Ba3OP2Zn in #123, external pressure of 3 GPa; DFT (r2SCAN); mh* (harmonic average over directions): 0.346 mₑ
KTaO3 in Pm-3m, -2% biaxial strain in the (110) plane; LMBJ (remark: doubtful); mh* (harmonic average over directions): 1.786 mₑ
CuInMgTe3 in #8; DFT (PBEsol); mh* (harmonic average over directions): 0.200 mₑ; G_Hill: 16.52 GPa; polycrystalline Young's modulus (Hill): 44.14 GPa; Poisson's ratio (Voigt–Reuss–Hill average): 0.336; longitudinal acoustic velocity (polycrystalline average): 3.567 km/s
WMo3S6Se2 in Imm2; rev-vdW-DF2; mh* (harmonic average over directions): 0.816 mₑ
Cl3Si in #148, biaxially strained by -1.6% in the (0001) plane; HLE17 (remark: doubtful); mh* (harmonic average over directions): 3.445 mₑ
C10H10Au2Cl2N2S2 in P-1; r2SCAN+rVV10; mh* (harmonic average over directions): 4.662 mₑ
C6N6O3 in P21, +0.75% biaxial strain in the (001) plane; r2SCAN+rVV10 (remark: doubtful); mh* (harmonic average over directions): 4.673 mₑ
Pb6S5Se4Sn4Te in #6; TASK; mh* (harmonic average over directions): 0.307 mₑ
Br5CsSn2 in #140, under uniaxial strain of +3% in the [110] direction; PBEsol+D3 (remark: doubtful); mh* (harmonic average over directions): 2.129 mₑ
S7SeSn3Ti in #160, under uniaxial strain of +1% in the [0001] direction; hybrid DFT (HSE06) (remark: doubtful); mh* (harmonic average over directions): 0.937 mₑ
CsF6LuZn in #149; DFT (PBEsol) (remark: doubtful); mh* (harmonic average over directions): 7.083 mₑ
AgS2Sb in #62, biaxially strained by +0.5% in the (010) plane; DFT (PBEsol); mh* (harmonic average over directions): 1.708 mₑ; strain-induced change in total energy: 0.234 meV per atom; mean in-plane normal stress in the tension-positive convention: 0.385 GPa